Calculated properties

Within vdW-DF-cx, Al2 S1 Se2 in C2/m (remark: doubtful: it includes the strain energy of another functional's geometry) is found to have an E − E(Imm2) of 7.78 meV per atom.

Cu2 Ge1 Se3 in Cmc2_1 was studied in vdW-DF2, where its E − E(Imm2) equals 19.10 meV per atom.